DFT results

compound, symmetry, case, theory, remark, result
BaScSi, P4/nmm, -, LDA, -, density of electronic states g(E) within roughly 0.2 eV on either side of the Fermi level 1.040 states/eV per atom
CaCrO3(001) surface, Pnma, 10.5 Å thick, r2SCAN, not the ground state, density of electronic states g(E) within roughly 0.2 eV on either side of the Fermi level 0.399 states/eV per atom; electron spin polarization in an energy window around EF 100 %; maximum local spin moment 1.990 μB
AlCo3Mn2(010) surface, Cmmm, 11.9 Å thick, PBEsol, -, density of electronic states g(E) within roughly 0.2 eV on either side of the Fermi level 0.766 states/eV per atom; electron spin polarization in an energy window around EF 24.20 %; maximum local spin moment 3.007 μB
Pt4Pd3, Immm, "(100) surface, 5.5 Å film", LDA, -, density of electronic states g(E) within roughly 0.2 eV on either side of the Fermi level 2.184 states/eV per atom
Pt5In2, Cccm, "(010) surface, 12.2 Å film", PBEsol, -, density of electronic states g(E) within roughly 0.2 eV on either side of the Fermi level 0.608 states/eV per atom
CoCu2Pt(100) surface, I4/mmm, 5.5 Å thick, MS-B86bl, -, density of electronic states g(E) within roughly 0.2 eV on either side of the Fermi level 0.544 states/eV per atom; electron spin polarization in an energy window around EF -37.97 %; maximum local spin moment 2.141 μB
HfVS2Se2, Cm, "sheet, 1 layer", optPBE-vdW, -, density of electronic states g(E) within roughly 0.2 eV on either side of the Fermi level 0.439 states/eV per atom; electron spin polarization in an energy window around EF 82.93 %; maximum local spin moment 1.184 μB
AlC2Ta2Zr3(11-20) surface, P3m1, 4.7 Å thick, HSE06, -, density of electronic states g(E) within roughly 0.2 eV on either side of the Fermi level 0.544 states/eV per atom
Ga8Sn, I4/mmm, -, WC, -, density of electronic states g(E) within roughly 0.2 eV on either side of the Fermi level 0.385 states/eV per atom
Ni4Rh3, -, "(001) surface slab, parent-cubic {100} orientation, thickness of about 12 Å, with replacement of the outermost rhodium by iridium", HISS, -, density of electronic states g(E) within roughly 0.2 eV on either side of the Fermi level 0.377 states/eV per atom; electron spin polarization in an energy window around EF -37.53 %; maximum local spin moment 1.240 μB
YCuP, P-6m2, "(11-20) surface, 11.7 Å film", r2SCAN, doubtful, density of electronic states g(E) within roughly 0.2 eV on either side of the Fermi level 0.554 states/eV per atom
TaMoS3Se, Cm, -, MVS, -, density of electronic states g(E) within roughly 0.2 eV on either side of the Fermi level 0.455 states/eV per atom
N5Ta4(100) surface, I4/m, 6.8 Å thick, r2SCAN, -, density of electronic states g(E) within roughly 0.2 eV on either side of the Fermi level 0.231 states/eV per atom
Ge2La3Ni2, Immm, -, r2SCAN+rVV10, -, density of electronic states g(E) within roughly 0.2 eV on either side of the Fermi level 0.764 states/eV per atom
UWC2, Pnma, "(001) surface, 5.5 Å film", r2SCAN, -, density of electronic states g(E) within roughly 0.2 eV on either side of the Fermi level 0.985 states/eV per atom
Al6Ir5Rh(010) surface, Cmmm, 6.3 Å thick, r2SCAN+SOC, doubtful, density of electronic states g(E) within roughly 0.2 eV on either side of the Fermi level 0.382 states/eV per atom